formula  space group  system  functional  remark  result
Mn2GeS4  #62  at 600 K  r²SCAN  -  lattice contribution to the thermal conductivity 1.3 W/(m K); monoisotopic lattice thermal conductivity 1.3 W/(m K); κL at 100 nm grain size 1.1 W/(m K); lattice thermal diffusivity 0.65 mm²/s; constant-volume heat capacity 1.99 MJ/(m³ K); heat-capacity-weighted anharmonic phonon linewidth as a percentage of frequency 7.0
NaB3H8  #31  holes  r²SCAN with spin–orbit coupling  -  maximum PF/τ at 300 K 14 ×10¹⁰ W/(m K² s); maximum PF/τ at 600 K 23 ×10¹⁰ W/(m K² s); maximum PF/τ at 900 K 27 ×10¹⁰ W/(m K² s)
Ir2YSi2  #139  -  PBEsol with spin–orbit coupling  -  Drude plasma frequency in the a direction 3.7 eV; plasma energy along the c axis 5.3 eV
In2Cu2TeS3  #5  -  r²SCAN  -  high-frequency edge of the phonon DOS 322 cm-1; highest LO phonon frequency at Γ 322 cm-1; average phonon wavenumber 167 cm-1; Debye temperature θD from the average phonon frequency 321 K; maximum phonon gap width Δω_max 55 cm-1; zero-point energy correction 31.1 meV atom⁻¹
ScY3O6  #36  electrons  r²SCAN with spin–orbit coupling  -  maximum PF/τ at 300 K 8.3 ×10¹⁰ W/(m K² s); maximum PF/τ at 600 K 13 ×10¹⁰ W/(m K² s); maximum PF/τ at 900 K 16 ×10¹⁰ W/(m K² s)
WRu3  Pmmn  -  r²SCAN  -  high-frequency edge of the phonon DOS 253 cm-1; average phonon wavenumber 172 cm-1; Debye temperature θD from the average phonon frequency 329 K; maximum phonon gap width Δω_max 0 cm-1; zero-point energy correction 31.9 meV atom⁻¹; specific isochoric heat capacity cv at T = 298 K 0.193 J g⁻¹ K⁻¹
LaPtGa6  P4/mmm  -  r²SCAN  -  phonon energy at 50% accumulation of the 77 K electrical resistivity 9.5 meV
L21-AlTiNi2  -  -  r²SCAN  -  phonon energy at 50% accumulation of the 77 K electrical resistivity 12 meV
Cs2SiS3  #12  holes  r²SCAN with spin–orbit coupling  The holes are so heavy that they may hop rather than move in bands, which the calculation assumes  maximum PF/τ at 300 K 6.1 ×10¹⁰ W/(m K² s); maximum PF/τ at 600 K 6.7 ×10¹⁰ W/(m K² s); maximum PF/τ at 900 K 7.3 ×10¹⁰ W/(m K² s)
W2Ca2SrBa3O12  #1  holes  HSE06 with spin–orbit coupling  -  thermopower at 900 K for a doping level of 1e+18 cm⁻³ 857 μV/K; thermopower at 900 K for a doping level of 1e+19 cm⁻³ 658 μV/K; thermopower at 900 K for a doping level of 1e+20 cm⁻³ 460 μV/K; thermopower at 900 K for a doping level of 1e+21 cm⁻³ 263 μV/K
VAgP2O7  #14  -  HSE  -  electronic part of the relative permittivity (εel) 3.15; refractive index 1.78; optical anisotropy Δn 0.025; sub-bandgap reflectance 0.078; electronic part of the polarisability (αel) 13.2 Å³ per formula unit
VBa2S4  #11  -  r²SCAN+rVV10  -  volume per atom 27 Å³/atom